Computed values

1. an isolated pair of neutral F and Nb atoms, lowest electronic state found, relative to the separate atoms: scalar-relativistic r2SCAN (remark: not checked against measurements) interaction energy (0.2 Å apart) 7072.6 eV, interaction energy (0.25 Å apart) 4433.8 eV, interaction energy (0.3 Å apart) 2895.2 eV, interaction energy (0.35 Å apart) 1967.0 eV, interaction energy (0.4 Å apart) 1388.0 eV, interaction energy (0.45 Å apart) 1012.0 eV
2. isolated neutral Mo–I atom pair, lowest electronic state found, relative to the separate atoms: scalar-relativistic ωB97M-V (remark: not checked against measurements) interaction energy (0.8 Å apart) 636.4 eV, interaction energy (0.9 Å apart) 405.5 eV, interaction energy (1 Å apart) 267.3 eV, interaction energy (1.1 Å apart) 178.9 eV, interaction energy (1.2 Å apart) 120.6 eV, interaction energy (1.3 Å apart) 82.09 eV
3. an isolated pair of neutral Na and Mg atoms, lowest electronic state found, relative to the separate atoms: scalar-relativistic MP2 (remark: not checked against measurements) interaction energy (0.1 Å apart) 9933.0 eV, interaction energy (0.125 Å apart) 6979.0 eV, interaction energy (0.15 Å apart) 5165.2 eV, interaction energy (0.2 Å apart) 3109.4 eV, interaction energy (0.25 Å apart) 1989.5 eV, interaction energy (0.3 Å apart) 1320.1 eV
4. isolated neutral S–Y atom pair, lowest electronic state found, relative to the separate atoms: scalar-relativistic MP2 (remark: not checked against measurements) interaction energy (2 Å apart) -4.385 eV
5. isolated neutral F–Co atom pair, lowest electronic state found, relative to the separate atoms: scalar-relativistic LDA (remark: not checked against measurements) interaction energy (0.125 Å apart) 11654.4 eV, interaction energy (0.15 Å apart) 8409.9 eV, interaction energy (0.2 Å apart) 4763.5 eV, interaction energy (0.25 Å apart) 2956.9 eV, interaction energy (0.3 Å apart) 1975.2 eV, interaction energy (0.35 Å apart) 1377.5 eV
6. isolated neutral Pd–W atom pair, lowest electronic state found, relative to the separate atoms: scalar-relativistic CCSD(T) (remark: not checked against measurements; lacks spin-orbit coupling, which matters here) interaction energy (1.8 Å apart) 2.117 eV
7. isolated neutral C–Sr atom pair, lowest electronic state found, relative to the separate atoms: scalar-relativistic r2SCAN (remark: not checked against measurements) interaction energy (0.4 Å apart) 953.4 eV, interaction energy (0.45 Å apart) 691.0 eV, interaction energy (0.5 Å apart) 513.5 eV, interaction energy (0.6 Å apart) 301.6 eV, interaction energy (0.7 Å apart) 184.6 eV, interaction energy (0.8 Å apart) 112.7 eV
8. isolated neutral V–Au atom pair, lowest electronic state found, relative to the separate atoms: scalar-relativistic LDA (remark: not checked against measurements) interaction energy (2.2 Å apart) -3.145 eV
9. an isolated pair of neutral Si and Br atoms, lowest electronic state found, relative to the separate atoms: scalar-relativistic Hartree-Fock (remark: not checked against measurements) interaction energy (0.5 Å apart) 1014.0 eV, interaction energy (0.6 Å apart) 574.9 eV, interaction energy (0.7 Å apart) 337.2 eV, interaction energy (0.8 Å apart) 211.2 eV, interaction energy (0.9 Å apart) 139.5 eV, interaction energy (1 Å apart) 94.77 eV
10. isolated neutral Sr–I atom pair, lowest electronic state found, relative to the separate atoms: scalar-relativistic LDA (remark: not checked against measurements) interaction energy (2.4 Å apart) -2.056 eV, interaction energy (2.6 Å apart) -3.157 eV
11. isolated neutral Ni–I atom pair, lowest electronic state found, relative to the separate atoms: scalar-relativistic ωB97M-V (remark: not checked against measurements) interaction energy (2.2 Å apart) -2.859 eV
12. an isolated pair of neutral Rb and In atoms, lowest electronic state found, relative to the separate atoms: scalar-relativistic CCSD(T) (remark: not checked against measurements) interaction energy (2.6 Å apart) 0.772 eV, interaction energy (2.8 Å apart) 0.289 eV, interaction energy (3 Å apart) -0.073 eV